DFT results

NH$_2$NH on Ru(0001) precovered with C7H11 (2,4-dimethylpentadienyl) at 1.3 per nm², 1.59 nm² cell, dmpd: 2,4-dimethylpentadienyl / RPBE//rev-vdW-DF2 (remark: the same calculation in rev-vdW-DF2 missed its lab check on clean surfaces; the clean surface's cell may differ in width) / adsorption energy relative to that on the clean surface (positive = destabilized): 0.32 eV
CH$_3$CH$_2$I adsorbed on Mo(110) with an Cl precoverage of 8.9 nm⁻², surface cell area 1.12 nm² / RPBE//rev-vdW-DF2 (remark: the same calculation in rev-vdW-DF2 missed its lab check on clean surfaces; it binds differently on the clean surface) / adsorption energy relative to that on the clean surface (positive = destabilized): 0.78 eV